Calculated properties

Q: What does r²SCAN give for Ca₅Si₂As₆ [Pbam]?
A: The incompressibility is 52 GPa.

Q: What does r²SCAN give for TbPtSi [Pnma]?
A: The incompressibility is 139 GPa.

Task: estimate the r²SCAN result for Ca₆Sb₂ON [Fm-3m].
Answer: incompressibility 63 GPa

Q: What does r2SCAN+rVV10 give for half-Heusler LaPtBi [F-43m]?
A: The incompressibility is 89 GPa.

Q: What does r2SCAN+rVV10 give for BaY₂S₄ [Pnma]?
A: The incompressibility is 66 GPa.

Task: estimate the r²SCAN result for CrMn₃As₄ [P2/m].
Answer: incompressibility 64 GPa

Task: estimate the r2SCAN+rVV10 result for Ag₃BiSe₄ [I-42m].
Answer: incompressibility 52 GPa

Task: estimate the r²SCAN result for CrPd₆Pt₂ [P-1].
Answer: incompressibility 195 GPa